rev-vdW-DF2 predicts that scission of surface-bound NH₂NH into surface-bound NH₂ and NH on Ni(111) has a stretched N–N distance of the dissociating bond in the transition state of 1.92 Å, a magnitude of the imaginary frequency at the transition state in the rigid-slab approximation of 483 cm-1, a transition-state net Bader charge of the adsorbate of -0.54 e and a ZPVE correction to the forward barrier height of -0.12 eV.
rev-vdW-DF2 gives the reaction N2O* → NO* + N* on Rh(111) precovered with 1.9 (EtCp) per nm² (1.57 nm² cell) a stretched N–N distance of the dissociating bond in the transition state of 1.76 Å, a magnitude of the imaginary frequency at the transition state in the rigid-slab approximation of 65 cm-1, a transition-state net Bader charge of the adsorbate of -0.82 e and a ZPVE correction to the forward barrier height of -0.03 eV.